Calculated properties

formula & case & functional & remark & quadrupole coupling C_Q of ¹⁷O [MHz] \\
\hline
amorphous InGaZnO4 & O atom (bonded to 2 Ga and 1 Zn at 1.82 to 1.91 Å), defect-free, quenched sample 8 & LAK on r²SCAN geometries & such values missed their lab check; a learned potential made the glass & 4.91 \\